When baddeleyite (zirconia) is calculated with r2SCAN, quasi-harmonic to first order, the coefficient of linear thermal expansion parallel to c at 300 K from DFT with the r2SCAN functional is 9.7 ppm/K. In the lab, it shows a linear thermal expansion coefficient of 8 10⁻⁶/K (monoclinic, approximate).